Simulation summary

Q: What does r2SCAN, initial state alone give for La2Ni3 in Cmce (element: Ni)?
A: The site-averaged Ni 2p3/2 BE (initial-state approximation) is 852.59 eV and the range of initial-state Ni 2p3/2 binding energies across sites is 0.03 eV.